Formula; Space group; System; Theory; Substitutional energy [eV]
BaScP2O8; P-3m1; Sb substituting for P, 1 in 6; r2SCAN meta-GGA; 5.72